DFT results

| formula | space group | system | functional | result | lab value |
|---|---|---|---|---|---|
| TiO2 | P3_121, trigonal | ε_[0001] = -0.5%, uniaxial | WC | effective mass of electrons 1.16 m_e | unstrained TiO2 (anatase, I41/amd): electron mass 1 m_e (smallest effective mass, slightly oxygen-deficient) |
| Mn2TeO6 | P42/mnm | -2% uniaxial strain along [110] | GGA-PBEsol | largest local magnetic moment (spin contribution) 2.911 μB; strain energy 4.671 meV/atom; uniaxial tensile stress (negative in compression) -6.879 GPa | - |
| Bi2InGaO6 | P-6m2, hexagonal | - | HSE06@PBE | calculated minimum direct band gap 3.130 eV | - |
| Pb2ZrTiO6 | P4/mmm, tetragonal | at the lattice parameters of Ba2ZrTiO6 | GGA-PBE | calculated minimum direct band gap 1.699 eV | - |
| Ni4GeSi | C2/m | - | GGA-PBEsol | volume 12.6 Å³ per atom | - |
| NbMoN2 | P-6 | - | GGA-PBEsol | length of lattice vector a 5.127 angstrom; c-axis lattice parameter 5.740 angstrom; calculated density 8.268 g/cm³; nearest-neighbor distance averaged over all atoms 2.041 angstrom; shortest Nb nearest-neighbour distance 2.013 angstrom; longest Nb bond length in the first coordination shell 2.149 angstrom | - |
| MoCr3O8 | Cmmm, orthorhombic | P = 3 GPa | GGA-PBE | longest O bond length in the first coordination shell 1.974 angstrom; change in cell volume -1.357 % | - |
| TiCo6Ge3Si3 | P3m1, trigonal | - | AM05 | density of electronic states g(E) within roughly 0.4 eV on either side of the Fermi level 0.784 states/eV per atom; largest local magnetic moment (spin contribution) 0.000 μB | - |